DFT results

## MgSnP [P4/nmm], (100) surface, 13.1 Å film
GGA-PBEsol results
surface energy: 0.52 J/m2